Computed values

At the r2SCAN+rVV10 level, CuPt-ordered Ga2AsP (space group R3m) shows a formation energy from the elements of -0.47 eV per atom.

At the r2SCAN+rVV10 level, chalcopyrite BeSiAs2 (space group I-42d) shows a formation energy from the elements of -0.30 eV per atom.

At the r2SCAN meta-GGA level, Ti5N2 (space group C2/c) shows a formation energy from the elements of -1.22 eV per atom.

According to r2SCAN meta-GGA, Sc4HfN5 (space group Immm) has a formation energy from the elements of -2.19 eV per atom.

At the r2SCAN meta-GGA level, AlHf4N3 (space group P63/mmc) shows a formation energy from the elements of -1.54 eV per atom.

At the r2SCAN meta-GGA level, Si2C2H3Cl5 (space group P-1) shows a formation energy from the elements of -0.85 eV per atom.

According to r2SCAN meta-GGA, Hf5Ge3 (space group P63/mcm) has a formation energy from the elements of -0.75 eV per atom.

According to r2SCAN meta-GGA, Sc4PdPt2 (space group I4/mmm) has a formation energy from the elements of -1.02 eV per atom.

According to r2SCAN meta-GGA, Hf2C (space group P42/mnm) has a formation energy from the elements of -0.70 eV per atom.

According to r2SCAN meta-GGA, Nb2C (space group Pnnm) (NSP calculation) has a formation energy from the elements of -0.58 eV per atom. When Nb2C (phase not stated) is measured, the formation enthalpy is -195 kJ/mol (298 K).

At the r2SCAN meta-GGA level, VRh2 (space group Pnma) shows a formation energy from the elements of -0.42 eV per atom.

According to r2SCAN meta-GGA, ZrTi2O (space group Cmmm) has a formation energy from the elements of -1.56 eV per atom.

According to r2SCAN meta-GGA, Zr3Pd4Bi4 (space group P-43m) has a formation energy from the elements of -0.57 eV per atom.

At the r2SCAN meta-GGA level, ZrNbGa6 (space group P4/mmm) shows a formation energy from the elements of -0.43 eV per atom.

At the r2SCAN meta-GGA level, Ta6Co16Si7 G phase shows a formation energy from the elements of -0.48 eV per atom.

At the r2SCAN+rVV10 level, Ti3AlC2 (space group P63/mmc) shows a formation energy from the elements of -0.90 eV per atom.

According to r2SCAN+rVV10, Zr3Ti2CuBi3 (space group P63/mcm) has a formation energy from the elements of -0.41 eV per atom.

At the r2SCAN meta-GGA level, In3GaN4 (space group Cm) shows a formation energy from the elements of -0.19 eV per atom.

According to r2SCAN meta-GGA, Y3MnC3 (space group Cmcm) has a formation energy from the elements of -0.41 eV per atom.

According to r2SCAN meta-GGA, TiMo (space group Cmmm) has a formation energy from the elements of -0.06 eV per atom.

According to r2SCAN+rVV10, La4Cu5Sb8 (space group P4mm) has a formation energy from the elements of -0.77 eV per atom.

According to r2SCAN meta-GGA, Mg4OSe3 (space group Pmn21) has a formation energy from the elements of -1.76 eV per atom.

According to r2SCAN meta-GGA, V5Si3 (space group I4/mcm) has a formation energy from the elements of -0.62 eV per atom. As measured, it has a formation enthalpy of -401.7 kJ/mol, or -0.52037 eV/atom.

According to r2SCAN meta-GGA, Cd4Al6O12Te (space group I-43m) has a formation energy from the elements of -2.55 eV per atom.

According to r2SCAN meta-GGA, Hf3AlC2 MAX phase (space group P63/mmc) has a formation energy from the elements of -0.90 eV per atom.

At the r2SCAN meta-GGA level, SrSc2Te4 (space group Pnma) shows a formation energy from the elements of -1.61 eV per atom.

According to r2SCAN+U, Ni2GaO2(BO3) (space group Pbam) has a formation energy from the elements of -1.94 eV per atom.

According to r2SCAN meta-GGA, ZrNiGa (space group P-62m) has a formation energy from the elements of -0.69 eV per atom.

According to r2SCAN meta-GGA, Mg2TaN3 (space group Cmc21) has a formation energy from the elements of -1.27 eV per atom.

According to r2SCAN meta-GGA, Ti6N5 (space group C2/m) has a formation energy from the elements of -1.85 eV per atom.

According to r2SCAN meta-GGA, Mg3Ga2Se6 (space group R3) has a formation energy from the elements of -1.09 eV per atom.

According to r2SCAN meta-GGA, CaZnOS (space group P63mc) has a formation energy from the elements of -2.10 eV per atom.